DFT results

## InGaAl2O6 (R3, No. 146)
AM05 results
remark: doubtful: it includes the strain energy of another functional's geometry
mixing enthalpy with respect to R3c GaAlO3 and R3c InAlO3: 15.76 meV/atom